Simulation summary

r²SCAN run on AcIr₂Zn₄ (P4₂/mnm) finished: bulk modulus B0 = 116 GPa
r2SCAN, for its lowest face run on Ruddlesden-Popper Sr₃Mn₂O₇ finished: surface energy γ = 0.63 J/m2, ionisation potential (IP) of the facet = 3.63 eV
r2SCAN+rVV10 run on RbCdBr₃ (Pnma), (011)-oriented surface finished: surface energy per unit area = 0.28 J/m2
r2SCAN+rVV10 run on Li₂SnSe₃ (Cc) finished: ρ = 4.05 g cm⁻³, ΔE vs. competing phases = -7 meV/atom, atomisation energy per atom = 3.42 eV/atom; vs measured: Li2SnSe3 (monoclinic): density = 4.078 g/cm³ (single crystal, calculated from X-ray cell)